First-principles data

Crystal	Space group	System	Method	Remark	²⁹Si isotropic hyperfine coupling constant [MHz]	Anisotropic ²⁹Si hyperfine constant b (A∥ = a + 2b) [MHz]
4H-SiC	P63mc	F on C's site next to vanadium (V, which isn't a vacancy) on Si's site, 4H polytype, charge +1, spin 3/2, on the hexagonal site of C and the quasi-cubic site of Si, about C1 symmetry, nucleus: Si with 4 C at 1.86 to 1.89 Å, 3.12 Å from the atom with the most spin	r2SCAN on HSE06 geometries	this charge is never the stable one; a state with opposed spins is lower; the ground state is unsure; the isotropic part lacks core polarization	-13.6	-0.62
Si	-	pair made of interstitial F and a substitutional S atom, charge 0, spin 1/2, about Cs symmetry, nucleus: Si with 1 S at 2.31 Å and 3 Si at 2.33 to 2.36 Å, with the most spin, mean of 2 alike	DD-PBE0 on HSE06 geometries	probably depends on the cell's size; sensitive to the k-mesh; the isotropic part lacks core polarization	-5.94	-6.20